Task: estimate the HSE06 (relaxed in HSE06) + transition-state theory with r2SCAN prefactors result for an O vacancy holding one H in amorphous InGaZnO4 (mean over sites) (remark: a learned potential made the glass; not checked against measurements; in r2SCAN it would probably ionise first at some sites).
Answer: log10 of the lowest-barrier hop's rate per second (charge +1, H moves among the metals, at 100 °C) -11.3, log10 of the lowest-barrier hop's rate per second (charge +1, H moves among the metals, at 250 °C) -4.3 and log10 of the lowest-barrier hop's rate per second (charge +1, H moves among the metals, at 400 °C) -0.4

Q: What does HISS + transition-state theory with r2SCAN prefactors give for V_O in a-Sn-Zn-O (Sn:Zn = 2:1) (site-averaged) (remark: a learned potential made the glass; not checked against measurements; only 4 of 12 sites gave a value; in r2SCAN it would probably ionise first at most sites; a larger cell would probably lower r2SCAN's barrier at most sites)?
A: The log10 of the lowest-barrier hop's rate per second (charge 0, the vacancy moves, at 100 °C) is -23.3, the log10 of the lowest-barrier hop's rate per second (charge 0, the vacancy moves, at 250 °C) is -12.5 and the log10 of the lowest-barrier hop's rate per second (charge 0, the vacancy moves, at 400 °C) is -6.4.

Q: What does HSE06 + transition-state theory with r2SCAN prefactors give for V_O in a-In-Ga-O (In:Ga = 1:2) (site-averaged) (remark: a learned potential made the glass; not checked against measurements; leaves out hops that are too fast for the theory, which lowers the mean)?
A: The log10 of the lowest-barrier hop's rate per second (charge +2, the vacancy moves, at 100 °C) is 2.5, the log10 of the lowest-barrier hop's rate per second (charge +2, the vacancy moves, at 250 °C) is 5.3 and the log10 of the lowest-barrier hop's rate per second (charge +2, the vacancy moves, at 400 °C) is 7.0.